Simulation summary

r2SCAN+rVV10 gives monoclinic HfSSe2 (201) (space group No. 11) (remark: perhaps lowered by a distortion) a surface energy γ of 0.37 J/m^2.
RPBE predicts that monoclinic Pd3Se4 (001) (space group No. 12) has an adsorption energy of atomic hydrogen at the GGA-RPBE level of 0.17 eV.
HSEsol predicts that triclinic Ag16Al8In8Se31Te (space group No. 1) has an E_f of -0.63 eV/atom.
r2SCAN+rVV10 predicts that rhombohedral GaGeSe (space group No. 166) has a calculated density of 5.09 g cm⁻³, an energy above the lowest-energy combination of other phases of 8 meV/atom and an atomization energy per atom of 3.70 eV/atom.